rev-vdW-DF2 run on Hf5MoN6(10-10) surface (P-62m), t_film = 9.2 Å finished: vacuum work function = 3.93 eV
vdW-DF2 run on La5Sn2Ge(010) surface (Pbam), t_film = 12.7 Å finished: vacuum work function = 2.38 eV
DFT-r2SCAN run on Ta2Co2Al(100) surface (P4/mbm), t_film = 13.6 Å finished: vacuum work function = 4.18 eV
DFT-PBEsol run on NiCuAl(110) surface (I4mm), t_film = 8.2 Å finished: vacuum work function = 4.89 eV
DFT-PBEsol run on Rh4CoNi5(100) surface (C2/m), t_film = 6.4 Å finished: vacuum work function = 4.77 eV
DFT-HSE06 run on Ti3Zn2Ga(110) surface (P4/mmm), t_film = 7.9 Å finished: vacuum work function = 4.00 eV
HISS+SOC run on PtAl4Ge (P4/mmm), (101) surface, 13.8 Å film (remark: doubtful) finished: vacuum work function = 4.00 eV
HSE12s+SOC run on SrScPd2Al(100) surface (I-4m2), t_film = 6.4 Å finished: vacuum work function = 3.52 eV
DFT-r2SCAN run on HfNb2TiO8(100) surface (Imm2), t_film = 10.1 Å (remark: doubtful: a label or description may not fit the structure that was computed) finished: vacuum work function = 3.89 eV
DFT-PBEsol run on YNi2Zn4, (100) film, thickness: approx. 10 Å, indexing: ordered cell, substitution: Hg for outermost Zn finished: vacuum work function = 4.44 eV
DFT-PBEsol run on Ru5GeSi4 (P4/mmm), (110) surface, 8.3 Å film finished: vacuum work function = 4.96 eV
r2SCAN+rVV10 run on Pd2GeSi (P21), (100) surface, 14.8 Å film finished: vacuum work function = 4.71 eV